Simulation summary

[rev-vdW-DF2] reaction EtCpH* → (EtCp)* + H* on Ni/Si-terminated NiSi(010) (axes b < a < c), EtCpH: 1-ethylcyclopentadiene: r(C···H) of the scissile bond in the transition structure = 1.67 Å, modulus of the imaginary harmonic frequency of the transition structure on a rigid slab = 729 cm⁻¹, q_Bader(ads) at the TS = -1.49 e, ZPE correction to the forward barrier = -0.18 eV
[rev-vdW-DF2] H atom transfer from adsorbed CH₃CH₂CH₂ to the Si-terminated Mo₃Si(110) surface, leaving CH₃CH₂CH*: r(C···H) of the scissile bond in the transition structure = 1.78 Å, modulus of the imaginary harmonic frequency of the transition structure on a rigid slab = 827 cm⁻¹, q_Bader(ads) at the TS = -0.96 e, ZPE correction to the forward barrier = -0.14 eV
[rev-vdW-DF2] reaction Co(iPr-dad)2* → Co(CH3CH(CH3)NCHCHNC(CH3)CH3)(iPr-dad)* + H* on Al/Co-terminated CoAl(110), iPr-dad: 1,4-diisopropyl-1,4-diazabutadiene (remark: the program warned about an electronic state): r(C···H) of the scissile bond in the transition structure = 1.57 Å, modulus of the imaginary harmonic frequency of the transition structure on a rigid slab = 334 cm⁻¹, q_Bader(ads) at the TS = -0.86 e, ZPE correction to the forward barrier = -0.11 eV
[rev-vdW-DF2] cyclo[C(CHCH)CHCHCHCH]_ads → cyclo[C(CHC)CHCHCHCH]_ads + H_ads at the ruthenium (0001) surface: r(C···H) of the scissile bond in the transition structure = 1.61 Å, modulus of the imaginary harmonic frequency of the transition structure on a rigid slab = 809 cm⁻¹, q_Bader(ads) at the TS = -0.83 e, ZPE correction to the forward barrier = -0.12 eV